Simulation summary

| Crystal | Method | Remark | Segregation energy from the same defect in bulk NiAl (negative if bound) [eV] |
|---|---|---|---|
| diffusion of the substitutional Pt–V_Ni complex along the [1-10]-axis Σ3 (111) symmetric tilt grain boundary of NiAl (CsCl type) | RPBE | not checked against measurements | -0.40 |